When the band of the Si-Cl stretch of Cl bonded to Si (mixed with the motion of the slab's own bonds; one mode per cell) at the reacting site before the step Cl* + H* → HCl(g) (at two bonded surface atoms (Si-Cl and Si-H)) on Si(110) surface with all other sites capped by H (in-plane cell area of 1.3 nm²) is calculated with rev-vdW-DF2, the ω_harm is 488 cm⁻¹.